First-principles data

Cu2Ag3Al in P2/m; LDA (remark: doubtful: it includes the strain energy of another functional's geometry); formation energy referenced to the P2/m phases of Cu5Al and Ag5Al: 71.21 meV per atom